Computed values

breaking of the Si-O bond in a cluster model of SiO2, Si(OH)2F-OSi(OH)3, on reaction with H3PO4 in the aqueous phase, etchant at 1 mol/L, no additional explicit waters, associative path
functional: ωB97M-V/SMD//B3LYP-D4
remark: this method missed its lab check
Gibbs energy of the reactant complex relative to the separated reactants (25 °C): 1.6 kJ/mol
Gibbs energy of the first transition state relative to the separated reactants (Si-O forms, 25 °C): 27.2 kJ/mol
Gibbs energy of the first intermediate relative to the separated reactants (adduct, 25 °C): 20.7 kJ/mol
Gibbs energy of the second transition state relative to the separated reactants (H transfer, 25 °C): 61.0 kJ/mol
Gibbs energy of the second intermediate relative to the separated reactants (adduct, 25 °C): 51.4 kJ/mol
Gibbs energy of the third transition state relative to the separated reactants (Si-O breaks, 25 °C): 53.6 kJ/mol

the aqueous cleavage of the Ti-N bond of TiF3-NH2 (a cluster model of the oxidised surface of a nitride of Ti) by H3PO4, 3 further explicit waters, etchant at 1 mol/L, a path on which the metal first binds the new group
functional: ωB97M-V/C-PCM//B3LYP-D4
remark: this method missed its lab check; includes the metal's uptake of water; the metal may hold too few waters
Gibbs energy of the reactant complex relative to the separated reactants (25 °C): -111.7 kJ/mol
Gibbs energy of the first transition state relative to the separated reactants (Ti-O forms, 25 °C): -70.6 kJ/mol
Gibbs energy of the first intermediate relative to the separated reactants (with the bond whole and a new group other than water on the metal, 25 °C): -89.9 kJ/mol
Gibbs energy of the second transition state relative to the separated reactants (H transfer, 25 °C): -71.5 kJ/mol
Gibbs energy of the second intermediate relative to the separated reactants (with the bond whole and a new group other than water on the metal, 25 °C): -125.1 kJ/mol
Gibbs energy of the third transition state relative to the separated reactants (Ti-N breaks and H transfer, 25 °C): -78.7 kJ/mol